According to HSE06 on r2SCAN geometries, the recoil ejection of HfF from the surface of fluorinated monoclinic HfO2(001) (7.6 bridging fluorine atoms per square nanometre), modified by replacement of O with 2 fluorine atoms, 0.9 per square nanometre (kick along the outward surface normal applied to HfF as a unit, bridging ligands included, 5 Hf-O, 1 Hf-F and 1 F-Hf surface bonds, Hf 2.23 Å beneath the topmost atom, 1.06 nm² supercell, T = 0 K) (remark: not checked against measurements) has an energy to remove a neutral HfF fragment to infinity without any relaxation of 21.66 eV.